DFT results

orthorhombic Ca3Ga2Ge2(100) surface (Immm, #71), 10.1 Å slab by r²SCAN => E_surf 1.11 J m-2
MgLaRu (P-62m) by PBEsol => second-order elastic constant C33 117.2 GPa, second-order elastic constant C44 44.06 GPa, Poisson's ratio (Voigt–Reuss–Hill average) 0.369, vL (polycrystal) 3.937 km/s, transverse acoustic velocity vT in polycrystalline form 1.795 km/s, Debye temperature from elastic constants 217.4 K